When gaseous MoCp (name: (cyclopentadienyl)molybdenum) is calculated with B2GP-PLYP-D3(BJ)//ωB97X-D3(BJ), the electronic energy of the doublet relative to the sextet is 0.15 eV and the electronic energy of the quartet relative to the sextet is 0.17 eV. When an isolated pair of neutral Cl and Ar atoms (lowest electronic state found, relative to the separate atoms) is calculated with scalar-relativistic Hartree-Fock (remark: not checked against measurements), the interaction energy (0.15 Å apart) is 10772.8 eV, the interaction energy (0.2 Å apart) is 6189.5 eV, the interaction energy (0.25 Å apart) is 3936.6 eV, the interaction energy (0.3 Å apart) is 2731.2 eV, the interaction energy (0.35 Å apart) is 1903.6 eV and the interaction energy (0.4 Å apart) is 1350.9 eV. We ran rev-vdW-DF2 on the reaction Mo(EtCp)* + O* → Mo* + cyclo[C(CH2CH3)(O)CHCHCHCH]* on Mo(110) (remark: this method missed its lab check; a lower path, on which other bonds change too, may exist) and found that its activation barrier from the separately adsorbed reactants is 2.69 eV. When an O atom (bonded to 2 In, 1 Ga and 1 Zn; 3.25 Å from the defect) at interstitial H (charge -1; as a hydroxyl; nearest metals Zn at 2.3 Å, Ga at 2.3 Å, Ga at 2.5 Å, Ga at 2.6 Å and Zn at 2.9 Å) in a-InGaZnO4 is calculated with r²SCAN (remark: not checked against measurements; a learned potential made the glass; it may ionize in a larger cell; metals trap two of the electrons, and in HSE06 such forms are almost never as stable as charge +1; without the cell's charged background, about 0.2 eV higher per unit of positive charge; with the core hole its sign may differ), the initial-state O 1s binding-energy shift (relative to its element's mean in the defect-free film) is 0.31 eV and the initial-state O 1s binding-energy shift (relative to the same atom without the defect) is -0.04 eV. We ran r2SCAN-D4//ωB97X-D3(BJ) on the gas-phase dissociation InMe3(py) → InMe2(py) + CH3 (py: pyridine) (remark: not checked against measurements) and found that its bond dissociation energy at 0 K is 2.50 eV. When gaseous H3PO3 (name: phosphonic acid) is calculated with r2SCAN-D4//ωB97X-D3(BJ) (remark: not checked against measurements), the adiabatic ionization energy is 10.46 eV. When the TS for O penetration into the Ni/Si-terminated NiSi(111) surface (axes b < a < c, the most weakly bound atom of an adsorbed layer of 10.4 O atoms/nm² (8 per cell), with the others left on the surface, between its most stable site on the surface and that up to 2.15 Å deep) is calculated with rev-vdW-DF2 (remark: the layer reconstructs the surface, and other reconstructions may be lower; the saddle leads to a state with another adatom moved), the largest displacement of a host atom (in the cell, from all its O atoms together) is 1.89 Å and the strain energy of the host lattice (in the cell, from all its O atoms together) is 6.15 eV. We ran LDA on Ca-substituted polar orthorhombic HfO2 with Ca on 3.12% of cation sites and 1.56% of the O sites vacant to compensate it (clamped to the polar phase's (111) plane at 0% biaxial strain, in its own lowest orientation, one quasi-random Hf31CaO63 cell) (remark: not checked against measurements) and found that its energy relative to the polar Pca21 film is 0.0 meV per formula unit. When Na_i in corundum (Al2O3) (charge +1, no free-carrier scattering, 1e20 defects/cm³, 300 K, relaxation-time approximation) is calculated with r2SCAN + T-matrix and Boltzmann transport (remark: this method missed its lab check on dopants that give free carriers; the defect's scattering is probably a little low), the phonon frequency (below which 50% of the heat is carried) is 4.4 THz and the phonon mean free path (below which 50% of the heat is carried) is 67 nm. We ran r2SCAN+rVV10 on phenol adsorbed on α-quartz SiO2(0001) with 9.7 geminal silanols per nm² (coverage 0.70 per nm², intact) (remark: this method missed its lab check) and found that its adsorption energy (negative if bound) is -0.68 eV. When the gas-phase reaction SiCp(NMe2)3 → Si(NMe2)3 + Cp is calculated with CCSD(T)//PBE0-D3(BJ) (remark: not checked against measurements), the bond dissociation enthalpy at 298 K is 322.8 kJ/mol. We ran r2SCAN+rVV10 on an isolated slab with 6 metal-atom layers built from bulk non-polar Pbcn HfO2 in the (100) orientation (indexed on a 4.9 × 5.7 × 5.2 Å cell, at -3% biaxial strain, bare) (remark: not checked against measurements; the film left that phase as it relaxed, and what it became depends on the search) and found that its mean cation Bader charge in cation layer 1 (counted from the surface, mean of both faces) is 2.58 e, its mean cation Bader charge in cation layer 2 (counted from the surface, mean of both faces) is 2.64 e and its mean cation Bader charge in cation layer 3 (counted from the surface, mean of both faces) is 2.65 e. When the C_Si-Cr_i complex in diamond cubic Si (space group Fd-3m, cubic) (in its lowest form at each charge) is calculated with HSE, the change in formation energy at a hydrostatic volume change of -1.5% (charge 0) is -73 meV, the change in formation energy at a hydrostatic volume change of +1.5% (charge 0) is 67 meV, the change in formation energy at -2% biaxial strain in the (001) plane in the most favourable orientation (charge 0) is -153 meV, the change in formation energy at +2% biaxial strain in the (001) plane in the most favourable orientation (charge 0) is 82 meV, the change in formation energy at -1% strain under uniaxial stress along [110] in the most favourable orientation (charge 0) is -105 meV and the change in formation energy at +1% strain under uniaxial stress along [110] in the most favourable orientation (charge 0) is -56 meV. We ran LDA on r2SCAN geometries on slip by 1/6[11-2] on (111) in ZnTe (space group F-43m) (in the glide set, with 2×10²⁰ free holes per cm³) (remark: not checked against measurements) and found that its unstable stacking fault energy (relaxed only along the normal) is 680 mJ/m² and its fault energy after the whole slip (relaxed only along the normal) is 23.2 mJ/m². When interstitial Si in 4H-SiC (space group P63mc) (net spin 1 μB at charge +3 and 0 μB at charge +2) is calculated with r²SCAN (remark: one charge is never the lowest (negative U)), the mass-weighted displacement ΔQ between the charge states (+3/+2) is 0.68 amu^½ Å and the largest displacement of an atom between the charge states (+3/+2) is 0.05 Å. When the initial uptake of HfI4 after the inhibitor trimethoxy(propyl)silane (100 Pa; a layer with a one-molecule gap in each cell wherever it stays) on bare Cu(111) surface relative to amorphous HfO2 with 6.7 OH nm⁻² (precursor at 10 Pa) is calculated with transition-state theory on r2SCAN+rVV10 (no better than guessing on published processes) (remark: this method missed its lab check on sticking probabilities; first steps on ideal surfaces, not a film's selectivity; one patch of a glass that a learned potential made; the limits are for a further step that takes 1 s or no time; this approach missed its lab check on selectivity), the lower limit of log10 of the uptake rate on Cu(111) over that on HfO2 (150 °C) is 0.0 and the upper limit of log10 of the uptake rate on Cu(111) over that on HfO2 (150 °C) is 3.1. When F_i in LiNbO3-type TaLiO3 is calculated with HSE, the distance from the F atom to its nearest neighbour, Li (charge -1) is 1.79 Å. We ran TASK on r2SCAN geometries on 4.5×10²⁰ cm⁻³ Ga-doped SiC (polytype 3C, F-43m, Si-site dopant fraction 0.926%) (periodic array of neutral dopants, at the undoped r2SCAN lattice, no spin-orbit coupling) (remark: not checked against measurements) and found that its Fermi level below the valence band edge is 0.055 eV and its Fermi level below the conduction band edge is 2.007 eV. We ran HSE on Cr_i in zinc-blende GaP (space group F-43m, cubic) (remark: a lower state may be missing; this method missed its lab check) and found that its lowest stable charge is 0.00 e. When the gas-phase dissociative electron attachment e⁻ + ZnHPh → ZnH + Ph⁻ is calculated with PBE0-D3(BJ)//ωB97X-D3(BJ) (remark: not checked against measurements), the thermochemical threshold energy at 0 K is 2.45 eV. We ran transition-state theory on RPBE with PBEsol's prefactor on a single Cu adatom on Ru(0001) with 0.25 ML Mg substituted into the top layer (remark: not checked against measurements; the added element's arrangement is assumed) and found that its rate per path of hopping in the easiest direction (25 °C) is 1700 s⁻¹, its rate per path of hopping in the easiest direction (100 °C) is 120000 s⁻¹, its rate per path of hopping in the easiest direction (250 °C) is 1.6e+07 s⁻¹ and its rate per path of hopping in the easiest direction (400 °C) is 2.4e+08 s⁻¹. When the band of the C-O stretch of CO bonded to Mo (the lower in wavenumber of 2 such; 4 modes per cell) at the reacting site after the step Mo(CO)6 → Mo(CO)5* + CO on β-Si3N4(0001) with 6.0 NH2 and 6.0 NH per nm² (1.5 nm² cell) is calculated with rev-vdW-DF2 (remark: the product may have lower forms), the mean length of the stretching bonds is 1.161 Å. We ran r²SCAN on F on O's site in amorphous In-Ga-Zn oxide (In:Ga:Zn = 1:1:2) (at an O site originally bonded to Ga at 1.82 Å, Zn at 1.96 Å, Zn at 1.97 Å) (remark: a learned potential made the glass; not checked against measurements; one site in one model) and found that its reaction energy of filling the O vacancy (negative if favourable) (from ½F2, charge 0 when empty and +1 when filled, Fermi level at the conduction band minimum) is -4.78 eV and its reaction energy of filling the O vacancy (negative if favourable) (from ½F2, charge +2 when empty and +1 when filled, Fermi level at the conduction band minimum) is -4.67 eV. When vacancy-compensated Cd-doped HfO2 in the antipolar Pbca structure, 9.38% Cd on cation sites, 4.69% V_O on O sites (stress-free, one quasi-random Hf29Cd3O61 cell) is calculated with HSE06 on r2SCAN+rVV10 geometries (remark: not checked against measurements), the theoretical band gap (counting any defect levels) is 4.70 eV.